DFT results

1. Na2CoSiO4 [Pc]: r2SCAN+U maximum local moment m_max 2.50 μB, saturation magnetization 0.00 T, energetic preference for ferromagnetism over the lowest-lying alternative ordering -1 meV per magnetic atom; vs expt.: Na2CoSiO4 (phase not stated): ordered moment = 2.7 μB (for Co, 1.2 K)
2. GdHfOs2 [Fm-3m]: r2SCAN maximum local moment m_max 7.03 μB, saturation magnetization 1.13 T, Fermi-level spin polarization magnitude 11 %, energetic preference for ferromagnetism over the lowest-lying alternative ordering 6 meV per magnetic atom
3. La3GdO6 [P-3m1]: r2SCAN maximum local moment m_max 6.85 μB, saturation magnetization 0.00 T, energetic preference for ferromagnetism over the lowest-lying alternative ordering 0.0 meV per magnetic atom
4. Cs2(O2)(OH)·H2O [P1]: r2SCAN (remark: the magnetic order is undecided) maximum local moment m_max 0.32 μB, saturation magnetization 0.08 T, energetic preference for ferromagnetism over the lowest-lying alternative ordering 0.0 meV per magnetic atom
5. MnSnF4 [I41md]: PBE+U maximum local moment m_max 4.29 μB, saturation magnetization 0.00 T, energetic preference for ferromagnetism over the lowest-lying alternative ordering -7 meV per magnetic atom
6. GdAl3C3 [P63/mmc]: r2SCAN maximum local moment m_max 6.94 μB, saturation magnetization 0.92 T, Fermi-level spin polarization magnitude 100 %, energetic preference for ferromagnetism over the lowest-lying alternative ordering 1 meV per magnetic atom
7. ThCoNi4 [Cmmm]: r2SCAN maximum local moment m_max 1.66 μB, saturation magnetization 0.35 T, Fermi-level spin polarization magnitude 45 %, energetic preference for ferromagnetism over the lowest-lying alternative ordering 25 meV per magnetic atom
8. Li15Mn7SbO24 [C2]: r2SCAN+U (remark: the magnetic order is undecided) maximum local moment m_max 2.63 μB, saturation magnetization 0.61 T
9. ScPa3S4 [Pm-3m]: r2SCAN (remark: the magnetic order is undecided) maximum local moment m_max 0.29 μB, saturation magnetization 0.11 T, Fermi-level spin polarization magnitude 32 %, energetic preference for ferromagnetism over the lowest-lying alternative ordering 3 meV per magnetic atom
10. Ba4CuO5 [Cmcm]: r2SCAN maximum local moment m_max 0.47 μB, saturation magnetization 0.00 T, energetic preference for ferromagnetism over the lowest-lying alternative ordering -72 meV per magnetic atom
11. CsGdZnSe3 [Cmcm]: r2SCAN+rVV10 maximum local moment m_max 6.98 μB, saturation magnetization 0.00 T, energetic preference for ferromagnetism over the lowest-lying alternative ordering -2 meV per magnetic atom
12. KEuTi2O6 [P4/mmm]: r2SCAN maximum local moment m_max 6.16 μB, saturation magnetization 0.60 T, Fermi-level spin polarization magnitude 100 %, energetic preference for ferromagnetism over the lowest-lying alternative ordering 5 meV per magnetic atom
13. Cs2MnP2O7 [Cm]: HSE06 maximum local moment m_max 4.20 μB, saturation magnetization 0.00 T, energetic preference for ferromagnetism over the lowest-lying alternative ordering -3 meV per magnetic atom
14. CeMnRu2Si2 [Cmmm]: r2SCAN maximum local moment m_max 3.17 μB, saturation magnetization 0.30 T, Fermi-level spin polarization magnitude 23 %
15. Zn2AlCr3Te8 [R-3m]: r2SCAN maximum local moment m_max 3.15 μB, saturation magnetization 0.00 T, energetic preference for ferromagnetism over the lowest-lying alternative ordering -12 meV per magnetic atom
16. K2CrS2 [Immm]: r2SCAN maximum local moment m_max 3.36 μB, saturation magnetization 0.00 T, energetic preference for ferromagnetism over the lowest-lying alternative ordering -4 meV per magnetic atom
17. Rb2MgCrCl6 [P4/mmm]: r2SCAN+U+rVV10 (remark: the magnetic order is undecided) maximum local moment m_max 3.51 μB, saturation magnetization 0.19 T, Fermi-level spin polarization magnitude 100 %, energetic preference for ferromagnetism over the lowest-lying alternative ordering 0.0 meV per magnetic atom
18. MnRhIr2O5F3 [Pmn21]: r2SCAN+U maximum local moment m_max 4.23 μB, saturation magnetization 0.00 T, Fermi-level spin polarization magnitude 0.0 %, energetic preference for ferromagnetism over the lowest-lying alternative ordering -11 meV per magnetic atom
19. MnB2O4 [C2/c]: r2SCAN+U maximum local moment m_max 4.25 μB, saturation magnetization 0.00 T, energetic preference for ferromagnetism over the lowest-lying alternative ordering -25.5 meV per magnetic atom
20. NiCrO(AsO4) [C2/c]: r2SCAN+U maximum local moment m_max 2.44 μB, saturation magnetization 0.13 T, energetic preference for ferromagnetism over the lowest-lying alternative ordering -14.1 meV per magnetic atom
21. CsFeF3 [P63/mmc]: PBE maximum local moment m_max 3.41 μB, saturation magnetization 0.49 T, energetic preference for ferromagnetism over the lowest-lying alternative ordering 3 meV per magnetic atom; vs expt.: CsFeF3 (6H, P63/mmc): saturation moment per atom = 0.262 μB
22. K2NaFeO2 [P42/mnm]: r2SCAN maximum local moment m_max 2.53 μB, saturation magnetization 0.00 T, energetic preference for ferromagnetism over the lowest-lying alternative ordering -8 meV per magnetic atom
23. K2MnAuF8 [C2/m]: HSE06+D3 maximum local moment m_max 3.23 μB, saturation magnetization 0.00 T, energetic preference for ferromagnetism over the lowest-lying alternative ordering 0.0 meV per magnetic atom
24. RbFe2N2 [I4/mmm]: r2SCAN maximum local moment m_max 2.44 μB, saturation magnetization 0.00 T, Fermi-level spin polarization magnitude 0.0 %, energetic preference for ferromagnetism over the lowest-lying alternative ordering -291.8 meV per magnetic atom
25. K3Ni4Co2Te6 [Immm]: r2SCAN (remark: the magnetic order is undecided) maximum local moment m_max 1.98 μB, saturation magnetization 0.00 T, Fermi-level spin polarization magnitude 0.0 %, energetic preference for ferromagnetism over the lowest-lying alternative ordering -2 meV per magnetic atom
26. Ba2TaMoO6 [P4/mmm]: r2SCAN maximum local moment m_max 1.07 μB, saturation magnetization 0.00 T, Fermi-level spin polarization magnitude 0.0 %, energetic preference for ferromagnetism over the lowest-lying alternative ordering -295 meV per magnetic atom
27. Ti5NbAl3 [P63/mmc]: r2SCAN maximum local moment m_max 0.39 μB, saturation magnetization 0.09 T, Fermi-level spin polarization magnitude 31 %, energetic preference for ferromagnetism over the lowest-lying alternative ordering 11 meV per magnetic atom
28. V3Os2Be2 [Cmm2]: r2SCAN maximum local moment m_max 0.48 μB, saturation magnetization 0.00 T, Fermi-level spin polarization magnitude 0.0 %, energetic preference for ferromagnetism over the lowest-lying alternative ordering 0.0 meV per magnetic atom
29. Fe2BeGa [I4/mmm]: r2SCAN maximum local moment m_max 2.65 μB, saturation magnetization 0.00 T, Fermi-level spin polarization magnitude 0.0 %, energetic preference for ferromagnetism over the lowest-lying alternative ordering -48 meV per magnetic atom
30. FeCo2RhIr4 [I4/mmm]: r2SCAN maximum local moment m_max 3.23 μB, saturation magnetization 0.00 T, Fermi-level spin polarization magnitude 0.0 %, energetic preference for ferromagnetism over the lowest-lying alternative ordering -100 meV per magnetic atom
31. MnOF [Pmn21]: r2SCAN+U maximum local moment m_max 3.45 μB, saturation magnetization 1.41 T, Fermi-level spin polarization magnitude 100 %, energetic preference for ferromagnetism over the lowest-lying alternative ordering 26 meV per magnetic atom
32. Ni2O2F [C2/m]: r2SCAN (remark: the magnetic order is undecided) maximum local moment m_max 1.55 μB, saturation magnetization 0.45 T, Fermi-level spin polarization magnitude 100 %, energetic preference for ferromagnetism over the lowest-lying alternative ordering -22 meV per magnetic atom